Computed values

MgCd2C3N6 [C2/m]
functional: LDA
remark: doubtful: it includes the strain energy of another functional's geometry
energy of mixing from MgCN2 and CdCN2 in the R-3m structure: 2.276 meV/atom